Computed values

amorphous HfO2/amorphous SiO2 heterostructure, O atom (bonded to 3 Hf at 2.01 to 2.22 Å; 2.3 Å from the defect's centre; 2.3 Å into the amorphous HfO2 from the interface) at an O vacancy with added H (charge -1; 1.5 Å into the amorphous HfO2 from the interface) in a stack
functional: r2SCAN ΔSCF on HSE06 geometries
remark: atoms' shifts narrowly missed their lab check; one small model of the interface
O 1s BE shift (reference: mean peak position inside the amorphous HfO2, defect absent): 0.37 eV

gas-phase dissociation Sc(NHMe)3 → Sc(NHMe)2 + NHMe
functional: PBE0-D3(BJ)//ωB97X-D3(BJ)
remark: not checked against measurements
BDE(0 K): 3.84 eV

defect complex of N_O and H near the interface of amorphous Al2O3 on amorphous InGaZn4O7, at a depth of 0.3 Å in amorphous Al2O3 from interface 1
functional: HSE06
remark: one site in one model; includes a wider rearrangement of the stack; this method missed its lab check
trap energy ET − EV for the +3/0 transition, with respect to the a-InGaZn4O7 valence band: 1.01 eV

4H-SiC [P6_3mc], zinc interstitial defect, direction-averaged, 4H stacking, 1 × 10²⁰ uncharged defects per cm³
functional: HSE06 (partly with r2SCAN force constants) + T-matrix and Boltzmann transport
remark: the same calculation in r2SCAN missed its lab check; from a small supercell, whose images affect the defect strongly
decrease in the lattice contribution to the thermal conductivity at 300 K: 66 %
defect-induced thermal resistivity at 300 K: 4.1 m K/kW

Co1 Si2 [Fm-3m], randomly distributed C interstitials, 12.1 per 100 lattice sites, begun on the site that a DFT search chose, begun with parallel moments
functional: r2SCAN on PBEsol geometries
remark: the interstitials may not be on their most stable site; many defects may have changed form on relaxing; some light atoms bonded to each other; not fully relaxed; this functional tends to overestimate metals' moments
mean absolute local magnetic moment: 0.00 μ_B
maximum magnitude of the on-site magnetic moment: 0.04 μ_B

densified a-SiO2 with one extra In atom, charge +1, Fermi level at the gap centre, ⟨lowest-energy site⟩ averaged over the simulation cells
functional: HSE06 on r2SCAN geometries
remark: not checked against measurements; the glass is a bond-switching model
incorporation energy relative to an isolated In atom: -1.85 eV

gas-phase reaction of HfI4 with CH3CH(CH3)OH to form Hf(CH3CH(CH3)O)I3 by proton transfer and HI elimination
functional: PBE0-D3(BJ)//ωB97X-D3(BJ)
remark: the same calculation in ωB97M-V missed its lab check on activation energies
activation enthalpy at 298 K relative to the separated reactants on the singlet surface: -7.7 kJ mol⁻¹

initially clean anatase TiO2(001) after substitution of 7.0 O atoms per nm², each by 2 F, removal of one surface atom as TiF4(g), surface unit cell of 1.28 nm²
functional: rev-vdW-DF2//r2SCAN+rVV10
remark: not checked against measurements; an upper bound; the starting surface has a lower form
energy of removal at the most favourable site found, using surface ligands where any are needed: 3.10 eV

α-cristobalite SiO2(101) with a single-silanol density of 4.9 nm⁻², band of the rock of CH2 bonded to C and N (mixed with the rock of CH3 bonded to C; the 2nd highest in wavenumber of 3 such; one mode per cell) at the reacting site after the step O-H* + Hf(NEt2)4 → O-Hf(NEt2)3* + HNEt2, 1.6 nm² supercell
functional: PBEsol
remark: such values missed their lab check in r2SCAN+rVV10; the product may have lower forms
harmonic vibrational wavenumber ν̃: 1101 1/cm

half-SH, half-H terminated Ge(100)-(2×1) surface (one of each per dimer, every SH on the same side of the row), etch step (*Ge)2(*GeH)Ge(SH) + HBr(g) → (*Ge)2GeBr(SH) + *GeH2 (HBr breaking the Ge-Ge dimer bond), starting bond lengths at the Ge site: S 2.26, Ge 2.45, Ge 2.46, Ge 2.50 Å, 1.28 nm² cell
functional: r2SCAN+rVV10
remark: this method missed its lab check on barriers; a lower path may exist
activation energy from the adsorbed state: 1.21 eV
transition-state energy vs. reactants at infinite separation: 0.85 eV
reverse reaction barrier: 0.93 eV

dissociation of [Y(HSO4)(H2O)8]²⁺ into [Y(SO4)(H2O)7]⁺, H2O and H⁺ in water, ligand, in any protonation state: sulfate
functional: ωB97M-V/C-PCM//B3LYP-D4 with no outer waters and a literature proton hydration energy
remark: the same calculation in ωB97M-V/SMD missed its lab check
pK_a at 25 °C: -8.7

freestanding (101)-oriented tetragonal HfO2 (P42/nmc) thin film with a thickness of 6 cation layers, indexed on a 3.6 × 3.6 × 5.2 Å cell, with 2 H2O taken up on each face, doped with 2 N for O and 1 O vacancy per 45 Å² cell, dopants in the outermost cation layer at the face with the lower vacuum level before doping
functional: LDA on r2SCAN+rVV10 geometries
remark: not checked against measurements; the doped film is only metastable
solution energy with NH3 consumed and H2O released: 1.687 eV per N

amorphous In-Ga-O with In:Ga = 3:1, In atom (bonded to 6 O at 2.05 to 2.34 Å), pristine structure from quench run 6
functional: r2SCAN
remark: such values missed their lab check, which had only other elements; a learned potential made the glass
¹¹⁵In quadrupolar coupling constant C_Q: -254 MHz
quadrupolar asymmetry parameter ηQ: 0.18

alpha-Al2O3, complex of the oxygen self-interstitial and a hafnium-on-aluminum substitution, charge 0, spin 1/2, about C1 symmetry, nucleus: Al with 6 O at 1.84 to 2.00 Å, 1.84 Å from the atom with the most spin
functional: PBEsol on HSE06 geometries
remark: this charge is never the stable one
aluminum-27 nuclear quadrupole coupling eQV_zz/h: 4.20 MHz
N↑ − N↓ in the atom's Voronoi cell: -0.004 electrons

amorphous In-Zn-O with In:Zn = 5:1, O atom (bonded to 3 In and 1 Zn; 2.69 Å from the defect) at interstitial H (charge -1; as H on metal; nearest metals In at 1.9 Å, In at 2.0 Å, Zn at 2.7 Å, In at 3.2 Å and In at 3.4 Å)
functional: r2SCAN
remark: not checked against measurements; a learned potential made the glass; usually not the lowest form at this charge; without the cell's charged background, about 0.2 eV higher per unit of positive charge; with the core hole its sign may differ
O 1s binding energy shift without final-state effects, relative to the O average in the defect-free film: 0.66 eV
defect-induced initial-state shift in the O 1s binding energy of the same atom: -0.25 eV

ordered In0.25Al0.75P [P-43m], lanthanum-on-indium substitution, alloy with an ordered atomic arrangement
functional: r2SCAN with HSE06 band edges
highest thermodynamically stable charge state: 1 e
lowest stable charge state q: 0.00 e

Li1 O3 Ta1 [R3c], LiNbO3-type, equibiaxial tensile strain in the (0001) plane, relaxed along the plane normal
functional: r2SCAN
mean in-plane Cauchy stress at a biaxial strain of 0.8%: 1.90 GPa
mean in-plane Cauchy stress at a biaxial strain of 2%: 4.38 GPa
mean in-plane Cauchy stress at a biaxial strain of 4%: 7.98 GPa
mean in-plane Cauchy stress at a biaxial strain of 6%: 10.9 GPa

hexagonal La2O3 [P-3m1], complex of a zirconium-on-lanthanum substitution and an yttrium-on-lanthanum substitution, charge 0, spin 1/2, about Cs symmetry, nucleus: La with 7 O at 2.39 to 2.79 Å, 3.5 Å from the atom with the most spin, mean of 2 alike
functional: HSE06
remark: this charge is never the stable one; the isotropic part lacks core polarization
smallest-magnitude principal value of the HFC tensor A(¹³⁹La): 3.65 MHz
lanthanum-139 principal hyperfine constant A2 (second largest in magnitude): -6.74 MHz
lanthanum-139 principal hyperfine constant Azz (largest in magnitude): -8.21 MHz

amorphous-phase GeS2, reaction Ge-S + H2 → Ge-H + H-S of one molecule with one Ge-S bond, representative scissile bond of 2.26 Å, attacked Ge center 4-fold coordinated by S, departing S 2-fold by Ge with a bond angle of 82°
functional: r2SCAN on r2SCAN+rVV10 geometries
remark: the same calculation in r2SCAN+rVV10 missed its lab check on reaction energies; a learned potential made the glass
energy of reaction from the separated gas molecule and glass, negative when energetically favored: 0.39 eV

gas-phase dissociation ScH(tBu)2⁺ → Sc(tBu)2 + H⁺
functional: ωB97M-V//ωB97X-D3(BJ)
remark: not checked against measurements
fragmentation energy at 0 K: 10.04 eV

N1 Ta1 [P-62m], ε structure, uniaxial tensile stress in the [0001] direction
functional: r2SCAN
remark: past the first instability in r2SCAN
lateral strain ε_lat parallel to [2-1-10] at 20% axial extension: -3.4 %
lateral strain ε_lat parallel to [2-1-10] at 22.5% axial extension: -3.6 %
lateral strain ε_lat parallel to [2-1-10] at 25% axial extension: -3.8 %
lateral strain ε_lat parallel to [2-1-10] at 27.5% axial extension: -3.9 %
lateral strain ε_lat parallel to [2-1-10] at 30% axial extension: -4.1 %
lateral strain ε_lat parallel to [2-1-10] at 32.5% axial extension: -4.2 %

Σ83 (119)[1-10] symmetric tilt grain boundary in rock-salt TaC
functional: PBEsol + Landauer transport
remark: the same calculation in r2SCAN missed its lab check on pure metals' clean boundaries
area-normalized resistance: 1.73 fΩ m²
average reflection probability R: 62.8 %
area-normalised Landauer conductance, G/A: 0.3628 ×10¹⁵ S/m²

Si(100)-(2×1), with one NH2 and one H on each dimer, and every NH2 on the same side of the row, reaction N-H* + Sn(NMe2)4 → N-Sn(NMe2)3* + HNMe2 (first ligand exchange), 1.18 nm² cell
functional: HSE06-D3(BJ)//r2SCAN+rVV10
remark: its k-points omit Γ, so the gap may be too wide
calculated pre-reaction bandgap of the thin slab with surface states included: 1.96 eV
vacuum-aligned highest occupied eigenvalue of the initial slab: -4.82 eV
vacuum-aligned lowest empty level of the slab before the surface reaction: -2.85 eV
calculated energy gap of the thin slab including surface states at the reaction's saddle point: 1.99 eV
calculated HOMO–LUMO gap of the thin slab after reaction (including surface states, any gaseous by-product removed): 1.98 eV
position of the slab's highest filled level on the vacuum scale following the reaction and release of any volatile product: -4.29 eV

Si2 V1 [P6_222], unsupported (0001) film with a thickness of 2.32 nm, made, at 300 K, for charge transport in the [10-10] direction in a slab of 11 atomic planes
functional: PBEsol on rescaled r2SCAN geometries
remark: not checked against measurements
Sharvin conductance per unit width with EF shifted by -0.2 eV: 9.82 G₀/nm
Sharvin conductance per unit width with EF shifted by -0.1 eV: 9.84 G₀/nm
Sharvin conductance per unit width with EF shifted by +0.1 eV: 10.1 G₀/nm
Sharvin conductance per unit width with EF shifted by +0.2 eV: 8.54 G₀/nm